Simulation summary

r2SCAN predicts that an Os_N center in ditantalum nitride (Ta2N) (P-31m, No. 162) (lowest of the nonequivalent sites, elemental-reference or zero-vacancy-energy bounds for the rich limits, equilibrium with other compounds disregarded) (remark: not checked against measurements) has an Os impurity formation energy in the Ta-rich limit, referenced to bulk Os of 5.03 eV and an Os impurity formation energy in the N-rich limit, referenced to bulk Os of 8.12 eV.
r²SCAN+rVV10 on rescaled r²SCAN geometries predicts that a C_i center in Ti2AlN (P63/mmc, No. 194) (most stable, C-for-N kick-out, C surrounded by 6 Ti, host N relaxed off lattice sites, μ_C from CH4 with loss of H2) (remark: not checked against measurements; the lowest interstitial has a host atom off its site, which may take a high barrier to reach; in the undisturbed crystal it would dissolve less, bind to vacancies more strongly and perhaps move faster) has a solution energy E_sol excluding zero-point energy of 1.60 eV and a solution energy with zero-point vibrational energy (ZPVE) evaluated at the r2SCAN level of 1.05 eV.
HSE06 on r²SCAN geometries predicts that an excess Ni atom in non-crystalline Zr2Al2O7 (in charge state +1, EF = (E_VBM + E_CBM)/2, averaged over the most favourable site per cell) (remark: not checked against measurements; a learned potential made the glass) has an insertion energy relative to an isolated Ni atom of -3.05 eV.
optB86b-vdW on r²SCAN geometries gives a Be_W center in tungsten (W) (Pm-3n, No. 223) (lowest-energy inequivalent site) (remark: not checked against measurements) a Be defect formation energy (reference: elemental bulk Be) of 0.99 eV.